Calculated properties

trigonal InGaAlP₃ [P3m1, #156] ((0001) biaxial strain, ε_∥ = +2%, ε_⊥ = 0) was studied in DFT (PBEsol), where its mean nearest-neighbour (NN) spacing equals 2.410 Å, its min. Al–1NN distance equals 2.368 Å and its maximum distance from Al to its first-shell neighbors equals 2.438 Å.

A sheet of CrPSe₄ (strained +1.2% along both in-plane axes) was studied in DFT (PBEsol), where its mean nearest-neighbour (NN) spacing equals 2.271 Å, its vertical distance between the top and bottom atoms equals 3.751 Å, its min. Se–1NN distance equals 2.198 Å and its maximum distance from Se to its first-shell neighbors equals 2.547 Å.